Within DFT-PBEsol, Sb2Te3 (010) (space group Immm) (6.2 Å film) is found to have a mean nearest-neighbour distance of 2.869 Å, a distance between the top and bottom atomic planes of the slab of 3.938 Å and a shortest interatomic distance of 2.774 Å.
Within DFT-PBEsol, a (10-10) film of AlSc2 (about 13 Å thick, with Mg for the outermost Sc) is found to have a mean nearest-neighbour distance of 2.854 Å, a thickness t measured between outermost atomic centres of 11.55 Å and a nearest-neighbour distance from a substitution site to the rest of the slab of 2.924 Å.
Within DFT-PBE, Al2InP3 (010) (space group Imm2) (12.0 Å film) is found to have a mean nearest-neighbour distance of 2.392 Å, a distance between the top and bottom atomic planes of the slab of 10.60 Å and a shortest interatomic distance of 2.344 Å.
A sheet of HfSTe (space group C2/m) (2 layers) was studied in PBE+D3(BJ), where its mean nearest-neighbour distance equals 2.651 Å, its thickness t measured between outermost atomic centres equals 10.36 Å and its average interlayer spacing equals 6.503 Å.
Within DFT-PBEsol, the (11-20) surface of CoPtCu (space group P3m1) (4.0 Å film) is found to have a mean nearest-neighbour distance of 2.416 Å, a distance between the top and bottom atomic planes of the slab of 2.706 Å and a shortest interatomic distance of 2.162 Å.
A (010) film of AuSe (about 8 Å thick, with Cu for the outermost Au) was studied in DFT-PBEsol, where its mean nearest-neighbour distance equals 2.374 Å, its thickness t measured between outermost atomic centres equals 5.299 Å and its nearest-neighbour distance from a substitution site to the rest of the slab equals 2.232 Å.
Within DFT-PBE, the (010) surface of Ni2SiGe (space group Pmc21) (5.8 Å film) is found to have a mean nearest-neighbour distance of 2.284 Å, a distance between the top and bottom atomic planes of the slab of 4.301 Å and a shortest interatomic distance of 2.234 Å.
Within rev-vdW-DF2, a sheet of Mo2STe3 (space group Pmc21) (1 layer) is found to have a mean nearest-neighbour distance of 2.569 Å, a thickness t measured between outermost atomic centres of 3.769 Å, a unit cell dimension a of 3.435 Å and a b-axis length of 5.930 Å.
A sheet of BiTeI (space group P3m1) (3 layers) was studied in PBE+D3(BJ), where its mean nearest-neighbour distance equals 3.115 Å, its thickness t measured between outermost atomic centres equals 17.55 Å and its average interlayer spacing equals 6.865 Å.
Within DFT-PBE, the (100) surface of ScTaGa2Si2 (space group C2) (4.5 Å film) is found to have a mean nearest-neighbour distance of 2.623 Å, a distance between the top and bottom atomic planes of the slab of 3.096 Å and a shortest interatomic distance of 2.577 Å.
Within DFT-PBE, Cd2P3Cl (001) (space group C2/c) (11.3 Å film) is found to have a mean nearest-neighbour distance of 2.410 Å, a distance between the top and bottom atomic planes of the slab of 10.49 Å and a shortest interatomic distance of 2.158 Å.
PdTiSi2 (010) (space group Pmc2_1) (14.3 Å film) was studied in DFT-PBEsol, where its mean nearest-neighbour distance equals 2.425 Å, its distance between the top and bottom atomic planes of the slab equals 13.57 Å and its shortest interatomic distance equals 2.351 Å.